DFT results

rhombohedral Sc-Mg-Zn compound Sc4MgZn3 (R-3m) / r2SCAN / modulus of rigidity: 44.0 GPa / tensile modulus: 110 GPa / ν: 0.25 / crystallographic density D_x: 4.27 g cm⁻³ / bulk modulus of elasticity: 72.7 GPa / universal anisotropy index (5G_V/G_R + K_V/K_R − 6): 1.2
monoclinic Y-Au-Zn compound Y3Au2Zn4 (C2/m) / r2SCAN / modulus of rigidity: 35.2 GPa / tensile modulus: 92.7 GPa / ν: 0.32 / crystallographic density D_x: 8.37 g cm⁻³ / bulk modulus of elasticity: 78.4 GPa / universal anisotropy index (5G_V/G_R + K_V/K_R − 6): 0.41
orthorhombic scandium silicide Sc3Si (Pnma) / r2SCAN / modulus of rigidity: 46.1 GPa / tensile modulus: 115 GPa / ν: 0.25 / crystallographic density D_x: 3.09 g cm⁻³ / bulk modulus of elasticity: 75.2 GPa / universal anisotropy index (5G_V/G_R + K_V/K_R − 6): 0.25
rhombohedral Ba-Mg-Ag compound Ba2Mg16Ag (R3m) / r2SCAN / modulus of rigidity: 21.9 GPa / tensile modulus: 53.9 GPa / ν: 0.23 / crystallographic density D_x: 2.58 g cm⁻³ / bulk modulus of elasticity: 33.2 GPa / universal anisotropy index (5G_V/G_R + K_V/K_R − 6): 0.09
orthorhombic yttrium rhodium phosphide YRh2P (Cmcm) / r2SCAN / modulus of rigidity: 67.8 GPa / tensile modulus: 179 GPa / ν: 0.32 / crystallographic density D_x: 7.96 g cm⁻³ / bulk modulus of elasticity: 165 GPa / universal anisotropy index (5G_V/G_R + K_V/K_R − 6): 0.44
monoclinic barium gallium tin nitride Ba2GaSnN (P2_1/m) / r2SCAN+rVV10 / modulus of rigidity: 24.5 GPa / tensile modulus: 61.7 GPa / ν: 0.26 / crystallographic density D_x: 5.46 g cm⁻³ / bulk modulus of elasticity: 41.3 GPa / universal anisotropy index (5G_V/G_R + K_V/K_R − 6): 0.31
trigonal Sc-Cu-Zn compound Sc3Cu2Zn (P-3m1) / r2SCAN / modulus of rigidity: 47.1 GPa / tensile modulus: 121 GPa / ν: 0.28 / crystallographic density D_x: 5.19 g cm⁻³ / bulk modulus of elasticity: 91.0 GPa / universal anisotropy index (5G_V/G_R + K_V/K_R − 6): 0.42
1T-hafnium diselenide (P-3m1) / r2SCAN+rVV10 / modulus of rigidity: 25.0 GPa / tensile modulus: 60.6 GPa / ν: 0.21 / crystallographic density D_x: 7.38 g cm⁻³ / bulk modulus of elasticity: 28.7 GPa / universal anisotropy index (5G_V/G_R + K_V/K_R − 6): 3.8 [expt.: density = 7.46 g/cm³]
tetragonal Ni-Zn-Ga compound Ni5ZnGa4 (P4/mmm) / r2SCAN / modulus of rigidity: 46.8 GPa / tensile modulus: 129 GPa / ν: 0.38 / crystallographic density D_x: 8.93 g cm⁻³ / bulk modulus of elasticity: 175 GPa / universal anisotropy index (5G_V/G_R + K_V/K_R − 6): 7.8
tetragonal Nb-Ni-Ga compound NbNi6Ga (P4/mmm) / r2SCAN / modulus of rigidity: 103 GPa / tensile modulus: 266 GPa / ν: 0.30 / crystallographic density D_x: 9.27 g cm⁻³ / bulk modulus of elasticity: 217 GPa / universal anisotropy index (5G_V/G_R + K_V/K_R − 6): 0.56
tetragonal Ir-Cu-Al compound Ir5CuAl4 (P4/mmm) / r2SCAN / modulus of rigidity: 133 GPa / tensile modulus: 338 GPa / ν: 0.28 / crystallographic density D_x: 14.1 g cm⁻³ / bulk modulus of elasticity: 251 GPa / universal anisotropy index (5G_V/G_R + K_V/K_R − 6): 0.07
rhombohedral Sc-Ni-Pd compound Sc4Ni2Pd (R-3m) / r2SCAN / modulus of rigidity: 36.5 GPa / tensile modulus: 96.9 GPa / ν: 0.33 / crystallographic density D_x: 5.30 g cm⁻³ / bulk modulus of elasticity: 93.4 GPa / universal anisotropy index (5G_V/G_R + K_V/K_R − 6): 1.0
orthorhombic BaAl2Se2S2 (Cccm) / r2SCAN+rVV10 / modulus of rigidity: 21.0 GPa / tensile modulus: 52.8 GPa / ν: 0.26 / crystallographic density D_x: 3.63 g cm⁻³ / bulk modulus of elasticity: 35.0 GPa / universal anisotropy index (5G_V/G_R + K_V/K_R − 6): 0.42
Ca2FeVO6 (P21/c) / r2SCAN+U / modulus of rigidity: 97.8 GPa / tensile modulus: 249 GPa / ν: 0.27 / crystallographic density D_x: 4.32 g cm⁻³ / bulk modulus of elasticity: 183 GPa / universal anisotropy index (5G_V/G_R + K_V/K_R − 6): 0.07
tetragonal Ag-Au-Al compound Ag3Au4Al (P4/mmm) / r2SCAN / modulus of rigidity: 26.8 GPa / tensile modulus: 75.2 GPa / ν: 0.40 / crystallographic density D_x: 13.9 g cm⁻³ / bulk modulus of elasticity: 128 GPa / universal anisotropy index (5G_V/G_R + K_V/K_R − 6): 1.6
cubic erbium rhodium germanide Er4Rh7Ge6 (Im-3m) / r2SCAN / modulus of rigidity: 88.0 GPa / tensile modulus: 221 GPa / ν: 0.26 / crystallographic density D_x: 10.6 g cm⁻³ / bulk modulus of elasticity: 152 GPa / universal anisotropy index (5G_V/G_R + K_V/K_R − 6): 0.08